Calculated properties

| compound | theory | result |
|---|---|---|
| Se-for-Ge substitution in layer 2 of a-Ti$_{0.50}$Ge$_{0.50}$/Ge interface sample 1 (site 3, NN: 1 Ti + 4 Ge) | r²SCAN (VASP, relaxed) | segregation energy ΔE$_{seg}$ vs. bulk -1.65 eV; n-SBH change -0.289 eV; added volume ΔV from the dopant -5.56 Å^3 |
| Sb substituting for Ge in the amorphous Ti$_{0.50}$(Si,Ge)0.50 contact film on Si$_{0.5}$Ge$_{0.5}$ (site 8 with 3 Ti, 1 Ge and 1 Si neighbors, wide sample 6) | PET-MAD (a learned potential, unrelaxed) | segregation energy ΔE$_{seg}$ vs. bulk -0.527 eV |
| B for Si in plane 3 (site 2, with 4 Si as neighbours) at a contact of amorphous Ti0.50Si0.50 on Si, sample 10 | HSE06+SOC | segregation energy ΔE$_{seg}$ vs. bulk -0.596 eV; n-SBH change 0.691 eV |
| Ga for Si in the film (site 8, with 7 Ti and 2 Si as neighbours) at a contact of amorphous Ti0.50Si0.50 on Si, sample 15 | r²SCAN (VASP, relaxed) | segregation energy ΔE$_{seg}$ vs. bulk -0.433 eV; n-SBH change -0.0334 eV; added volume ΔV from the dopant 2.46 Å^3 |